Computed values

According to rev-vdW-DF2, Rh(CH2CHCH2)2(CH2CHCH)* dissociation into Rh(CH2CHCH2)2* and CH2CHCH* on Rh(111) (remark: the saddle has no imaginary mode on a rigid slab) has a Rh-C distance in the transition state (breaking bond) of 2.67 Å, a net Bader charge on the adsorbate in the transition state of -0.34 e and a zero-point correction to the forward barrier of -0.03 eV.